amorphous InGaZnO4 (cooled at 270 K/ps), O atom (bonded to 2 In, 1 Ga and 1 Zn; 3.20 Å from the defect) at interstitial H (charge -1; as a hydroxyl; nearest metals Zn at 2.6 Å, Zn at 2.7 Å, Zn at 2.8 Å, In at 2.9 Å and In at 3.3 Å) by LAK on r2SCAN geometries (remark: such values missed their lab check; a learned potential made the glass; metals trap two of the electrons, and in HSE06 such forms are almost never as stable as charge +1; includes a lasting rearrangement of the glass; the sign means little, as η is near 1) -> quadrupole coupling C_Q of ¹⁷O -1.25 MHz